[r²SCAN] Ge₅Na₂Ni₃ (Ibam, orthorhombic), (0 1 0) surface plane (remark: on (010), O next to Ge and Na, H to Ge and Ni): r2SCAN energy of H₂O fragments coadsorbed on neighboring sites = -0.82 eV
[r²SCAN] Ga₂Pt₄Rh (Ibam, orthorhombic), (1 1 0) surface plane (remark: on (110), O next to Ga and Pt, H to Pt): r2SCAN energy of H₂O fragments coadsorbed on neighboring sites = -0.62 eV
[r²SCAN] MoNi20Zn2B6 (F-43m), (111) surface (remark: on the Ni6Zn side of (111), O next to Ni, H to Mo and Ni): r2SCAN energy of H₂O fragments coadsorbed on neighboring sites = -1.42 eV
[r²SCAN] O₆V₃Zn (R3, rhombohedral), (0001) surface plane (remark: on the V side of (0001), O next to V, H to O): r2SCAN energy of H₂O fragments coadsorbed on neighboring sites = -1.01 eV
[r²SCAN] Mg₂N₂Ti₃ (P6₃/mmc, hexagonal), (0001) surface plane (remark: on (0001), next to Mg): r2SCAN energy of H₂O fragments coadsorbed on neighboring sites = -2.30 eV
[r²SCAN] Ge₂LiNi₂ (P3̄m1, trigonal), (112̄0) surface plane (remark: on (11−20), O next to Ge and Li, H to Ni): r2SCAN energy of H₂O fragments coadsorbed on neighboring sites = -0.77 eV
[r²SCAN] NiPd₄Pt₈Sc (P1̄, triclinic), (1 2 1̄) surface plane (remark: on (12−1), O next to Pd and Sc, H to Pt): r2SCAN energy of H₂O fragments coadsorbed on neighboring sites = -1.33 eV
[r²SCAN] B₆Co₈Ni₁₃Sb₂ (Fm3̄m, cubic), (1 1 1) surface plane (remark: on the Ni side of (111), next to Ni): r2SCAN energy of H₂O fragments coadsorbed on neighboring sites = -0.65 eV
[r²SCAN] Ti3Au2C2 (R-3m), (0001) surface (remark: on the second side of (0001), O next to Au, H to Au and Ti): r2SCAN energy of H₂O fragments coadsorbed on neighboring sites = 1.02 eV
[r²SCAN] CaCo₂Pt₁₀Sn₃ (P4/mmm, tetragonal), (1 1 4) surface plane (remark: on (114), O next to Ca and Pt, H to Pt): r2SCAN energy of H₂O fragments coadsorbed on neighboring sites = -1.17 eV
[r²SCAN] Nb6AuBi (Cmcm), (010) surface (remark: on (010), O next to Au, H to Au and Nb): r2SCAN energy of H₂O fragments coadsorbed on neighboring sites = 1.23 eV
[r²SCAN] Au₂C₂Nb₂Ta (R3̄m, rhombohedral), (0001) surface plane (remark: on (0001), next to Au): r2SCAN energy of H₂O fragments coadsorbed on neighboring sites = 0.87 eV